Computed values

compound  symmetry  system  method  remark  result
MgIrP  P2₁/c, no. 14  Rh_{Ir}, 1 out of 8  DFT-r2SCAN  -  substitution energy E_sub -0.30 eV
ordered Ta₀.₈Nb₀.₂Ir  P4/mmm, no. 123  (110) face, d_slab = 8.1 Å  rev-vdW-DF2  -  workfunction 4.88 eV
TiVMo₂N₄  P3m1, no. 156  (112̄0) face, d_slab = 5.6 Å  HSEsol+SOC  -  mean density of states in a window of roughly ±0.2 eV centred on E_F 0.320 states/eV per atom
La2InSi2  P4/mbm  Ga substituting for Si, 1 in 12  DFT-r2SCAN  -  mean density of states in a window of roughly ±0.4 eV centred on E_F 0.434 states/eV per atom
CdPtRh₂O₆  Cmmm, no. 65  S_{O} (2-fold site), 1 out of 24  SCAN+rVV10  doubtful: it includes the strain energy of another functional's geometry  substitution energy E_sub 1.99 eV
BaLaTe2  R-3m  (11-20) surface, 7.0 Å film  rMS-RPBEl  -  workfunction 2.40 eV
Fe13Ge3  Pm-3m  Mo substituting for Ge, 1 in 6  DFT-r2SCAN  doubtful  mean density of states in a window of roughly ±0.4 eV centred on E_F 0.613 states/eV per atom; DOS spin polarization near E_F -37.80 %; net spin magnetisation per cell 64.67 Bohr magnetons; maximum spin magnetic moment on a single atom 2.885 Bohr magnetons
Mg₂PbF₆  P3̄1m, no. 162  -  DFT-PBEsol  -  elastic tensor component C33 86.43 GPa; elastic tensor component C44 39.84 GPa; ν_VRH 0.319; aggregate compressional wave velocity V_P 4.809 km/s; S-wave velocity of the polycrystalline material 2.482 km/s; Θ_D (elastic) 344.2 K